Simulation summary

Q: What does LAK on r2SCAN geometries give for a Zn atom (bonded to 4 O; 3.83 Å from the defect) at an O vacancy holding one H (charge -1; as H on metal; the missing O was bonded to 1 Ga and 2 Zn; nearest metals Zn at 1.6 Å, Ga at 1.7 Å, Zn at 2.1 Å, Zn at 2.8 Å and Zn at 3.7 Å) in a-InGaZnO4 (low density, 5.24 g/cc) (remark: such values missed their lab check; a learned potential made the glass; it may ionize in a larger cell; metals trap two of the electrons, and in HSE06 such forms are almost never as stable as charge +1)?
A: The ⁶⁷Zn quadrupole coupling C_Q (eQV_zz/h) is 21.9 MHz.